DFT results

With SevenNet-0 (machine-learned potential), we obtain for LaNi2Pt2Ga6 [Amm2] a transverse elastic wave velocity in the polycrystal of 1.516 km s⁻¹ and a Debye temperature (elastic) of 200.6 K.

With PET-MAD-S 1.6 (machine-learned potential), we obtain for Sc5Ti3As8 [Cm] a transverse elastic wave velocity in the polycrystal of 3.414 km s⁻¹ and a Debye temperature (elastic) of 418.1 K.

Calculations on Tl₃AsSeS₂ [Cm] with PBEsol yield a transverse elastic wave velocity in the polycrystal of 1.134 km s⁻¹ and a Debye temperature (elastic) of 127.0 K.

Calculations on Ta₂Ti₂Cu₃ [P3m1] with EAM (force field) yield a transverse elastic wave velocity in the polycrystal of 1.704 km s⁻¹ and a Debye temperature (elastic) of 231.6 K.